HSE06 hybrid DFT gives CuSr2S3 [No. 71] (fixed Ba2CuS3 cell) a min. optical phonon freq. at Γ (imag. as negative) of 64.66 cm^-1.
DFT-LDA gives Sn2CaBr6 [No. 166] (fixed CaPb2Br6 cell) a theoretical minimum direct band gap of 1.937 eV.
r2SCAN meta-GGA predicts that ZnPt4 [No. 87] has a cell volume per atom of 15.0 A^3/atom.
SevenNet-l3i5 (machine-learned potential) predicts that HfScBa2O6 [No. 225] has a bulk modulus K of 137 GPa.